crystal; theory; result
(11-23) grain boundary in Ru with a vacancy at the expanded site; r²SCAN; "segregation energy per defect -2.20 eV; boundary energy 2.218 J/m²; excess volume 0.325 Å; specific resistance 0.763 fΩ m²"
Ru (10-12) GB decorated with O on the dilated substitutional site; r²SCAN; "segregation energy per defect -0.29 eV; boundary energy 0.73 J/m²; excess volume 1.02 Å"
a Σ13(134) grain boundary in Rh with S in hole 3; r²SCAN; "segregation energy per defect -2.60 eV; boundary energy 0.48 J/m²; excess volume 0.606 Å; specific resistance 0.442 fΩ m²"
2-fold supercell of the (10-11) ruthenium grain boundary with carbon occupying interstice 1; r²SCAN; "segregation energy per defect -0.61 eV; boundary energy 0.2 J/m²; excess volume 0.255 Å; specific resistance 0.552 fΩ m²"
a Σ11(113) grain boundary in Ir with C in hole 1; r²SCAN; "segregation energy per defect -0.53 eV; boundary energy -0.0900 J/m²; excess volume 0.568 Å; specific resistance 0.541 fΩ m²"
Co Σ5(100) twist boundary co-doped with F (interstitial site 3), N (spacious substitutional site) and B (tight substitutional site); PET-OMATPES (a learned potential, grain ang: 15, relaxed ang: 10); "segregation energy per defect -0.63 eV; excess volume 0.945 Å"
a Σ5(210) grain boundary in Mo with S in hole 1; r²SCAN; "segregation energy per defect -2.91 eV; boundary energy 0.14 J/m²; excess volume 0.667 Å; specific resistance 1.166 fΩ m²"
Σ13(510) GB in Mo containing an interstitial C impurity in cavity 1; PET-MAD (a learned potential); "segregation energy per defect -2.19 eV; boundary energy 0.3 J/m²; excess volume 0.277 Å"
Mo Σ5(310) GB with C_i (site 1) + O_i (site 2) + C_Mo (tight site); PET-MAD (a learned potential); "segregation energy per defect -1.82 eV; excess volume 1.48 Å"
a Σ3(112) grain boundary in Mo with O in hole 1; LDA (VASP, on a learned potential's structure, mesh ang: 32); "segregation energy per defect -1.68 eV; boundary energy -1.59 J/m²"
Σ19(331) grain boundary in Co with N at interstitial site 1; LDA (VASP, mesh ang: 32); segregation energy per defect 0.0100 eV
Σ17(530) boundary in copper whose interstice 1 is occupied by carbon; r2SCAN (our DFT code, on a learned potential's structure, mesh ang: 45); "segregation energy per defect -0.64 eV; boundary energy 0.66 J/m²"
Σ19(116) grain boundary in Cu with O in hole 2 and C in hole 3 and S for its roomy atom; PET-MAD (a learned potential); "segregation energy per defect -0.23 eV; excess volume 0.948 Å"
C-doped W Σ5(100) twist GB (interstitial site 2); r²SCAN; "segregation energy per defect -3.80 eV; boundary energy 1.84 J/m²; excess volume 0.335 Å"
Σ3(112) copper grain boundary with sulfur in interstice 1, oxygen in interstice 2 and another oxygen atom replacing the host atom at the tight site; PET-MAD (a learned potential); "segregation energy per defect -0.56 eV; excess volume 2.08 Å"
a Σ3(111) grain boundary in Cu with O in hole 3, in a 3-fold cell; r²SCAN; "segregation energy per defect -0.23 eV; boundary energy -0.19 J/m²; excess volume 0.589 Å; specific resistance 1.906 fΩ m²"
Ru (10-15) GB + S interstitial (site #2); HSE06 (our DFT code, on a learned potential's structure, coarse mesh); segregation energy per defect -2.22 eV
Σ19(331) grain boundary in Cu with substitutional S at the tight site; PET-MAD (a learned potential); "segregation energy per defect -0.0900 eV; excess volume 1.31 Å"
ruthenium (21-30) grain boundary containing interstitial oxygen (site 1) and interstitial carbon (site 2); r²SCAN; "segregation energy per defect -1.60 eV; boundary energy 0.2 J/m²; excess volume 0.551 Å"
Σ11(113) iridium boundary with its compressed lattice site occupied by Si solute; r2SCAN (our DFT code, on a learned potential's structure, mesh ang: 24); segregation energy per defect -0.36 eV
a Σ5(310) grain boundary in Ir with P in hole 1; r2SCAN (VASP, on a learned potential's structure, cutoff ev: 450, mesh ang: 32); segregation energy per defect -2.68 eV
Σ11(113) rhodium boundary with its compressed lattice site occupied by B solute; HSE06 (our DFT code, on a learned potential's structure, mesh ang: 24); "segregation energy per defect -0.34 eV; boundary energy 0.13 J/m²"
F-doped Co Σ19(331) grain boundary (large-volume substitutional site); r²SCAN; "segregation energy per defect -2.34 eV; boundary energy -1.44 J/m²; excess volume 0.925 Å; specific resistance 1.528 fΩ m²"
a Σ11(113) grain boundary in Ir with Si in hole 1 and H for its tight atom; LDA (VASP, on a learned potential's structure, mesh ang: 32); "segregation energy per defect -0.61 eV; boundary energy -0.99 J/m²"
Σ19(331) Rh GB (variant 2, supercell ×3) with H_i at site 2 and O_Rh at the tight site; HSE06 (our DFT code, on a learned potential's structure, coarse mesh); "segregation energy per defect 0.0400 eV; boundary energy 1.56 J/m²"
Σ9(114) grain boundary in Co (structure 2) with C at interstitial sites 1 and 3; r2SCAN (our DFT code, mesh ang: 32); "segregation energy per defect -0.8 eV; boundary energy 0.21 J/m²"
Ru (10-13) GB with C_i (site 1) + S_Ru (loose site); r2SCAN (VASP, on a learned potential's structure, grain ang: 15, mesh ang: 45, relaxed ang: 10); segregation energy per defect -1.14 eV
a Σ27(115) grain boundary in Cu with its roomy atom taken out and its tight atom taken out; r²SCAN; "segregation energy per defect -1.17 eV; boundary energy 0.817 J/m²; excess volume 0.172 Å; specific resistance 0.082 fΩ m²"
molybdenum Σ17(530) grain boundary, configuration 2, with one atom removed from the large-volume site and one from the small-volume site; PET-MAD (a learned potential, grain ang: 11); "segregation energy per defect -1.52 eV; boundary energy 3.192 J/m²; excess volume 0.562 Å"
vacancy-containing W Σ9(114) GB (host atom missing from the site with large free volume); HSE06 (our DFT code, on a learned potential's structure, coarse mesh); segregation energy per defect -3.82 eV
Ir Σ11(332) GB with Cl substituted at both its most open and its most compressed site; r2SCAN (VASP, on a learned potential's structure, coarse mesh, spin orbit: True); segregation energy per defect -2.60 eV
Σ19(116) grain boundary in W with B at interstitial site 2; r2SCAN (our DFT code, on a learned potential's structure, mesh ang: 45); "segregation energy per defect -3.89 eV; boundary energy 0.78 J/m²"